formula & symmetry & case & theory & result \\
\hline
zinc-blende CdSe & - & sheared by +1.5% between the [001] and [110] axes & DFT-r2SCAN & strain energy E$_{s}$ 0.458 meV/atom; σ$_{shear}$ 0.341 GPa \\
Sn$_{2}$Ge$_{3}$Si$_{3}$ & Cm, monoclinic & +2% uniaxial deformation along [100], cell otherwise fixed & DFT-PBEsol & strain energy E$_{s}$ 3.946 meV/atom; σ$_{uniaxial}$ (tensile > 0) 2.667 GPa \\
ZrHf$_{3}$O$_{8}$ & P$\bar{4}$m2, tetragonal & biaxially strained by +1.6% in the (100) plane, cell otherwise fixed & PET-MAD-S 1.6 (machine-learned potential) & strain energy E$_{s}$ 7.421 meV/atom; half-trace of the in-plane stress tensor (compression negative) 6.200 GPa \\
matlockite-type YOCl & - & biaxially strained by +3% in the (001) plane, cell otherwise fixed & MACE-MPA-0 (machine-learned potential) & strain energy E$_{s}$ 18.08 meV/atom; half-trace of the in-plane stress tensor (compression negative) 5.286 GPa \\
HfNb3N4 & Pmm2 & -0.75% biaxial strain in the (010) plane & PET-MAD-S 1.6 (machine-learned potential) & strain energy E$_{s}$ 2.208 meV/atom; half-trace of the in-plane stress tensor (compression negative) -4.468 GPa \\
LiNaS$_{2}$ & P6$_{3}$/mmc, hexagonal & under biaxial strain of -3% in the (0001) plane & PET-OMAD-S (machine-learned potential) & strain energy E$_{s}$ 8.275 meV/atom; half-trace of the in-plane stress tensor (compression negative) -2.419 GPa \\
InGaS3 & C2/m & +2% biaxial strain in the (100) plane, other dimensions held & PET-OMat-S (machine-learned potential) & strain energy E$_{s}$ 7.886 meV/atom; half-trace of the in-plane stress tensor (compression negative) 2.640 GPa \\
Al$_{3}$AsSb$_{2}$ & P3m1, trigonal & biaxially strained by +3% in the (11$\bar{2}$0) plane, cell otherwise fixed & DFT (LDA) & strain energy E$_{s}$ 20.72 meV/atom; half-trace of the in-plane stress tensor (compression negative) 3.939 GPa \\
In$_{2}$Sc$_{2}$YN$_{5}$ & R3m, rhombohedral & biaxially strained by +2% in the (0001) plane, cell otherwise fixed & PET-MAD-S 1.6 (machine-learned potential) & strain energy E$_{s}$ 13.55 meV/atom; half-trace of the in-plane stress tensor (compression negative) 8.412 GPa \\
Al$_{5}$Rh & Amm2, orthorhombic & +3% uniaxial deformation along [010], cell otherwise fixed & MACE-MPA-0 (machine-learned potential) & strain energy E$_{s}$ 5.345 meV/atom; σ$_{uniaxial}$ (tensile > 0) 3.510 GPa \\
NaBiH6 & R-3 & +1.5% biaxial strain in the (0001) plane, other dimensions held & MACE-MPA-0 (machine-learned potential) & strain energy E$_{s}$ 0.816 meV/atom; half-trace of the in-plane stress tensor (compression negative) 0.585 GPa \\
beta-GaS & P6$_{3}$/mmc, hexagonal & under biaxial strain of -1.5% in the (0001) plane & PET-MAD-S 1.6+D3(BJ) (machine-learned potential) & strain energy E$_{s}$ 4.786 meV/atom; half-trace of the in-plane stress tensor (compression negative) -2.464 GPa \\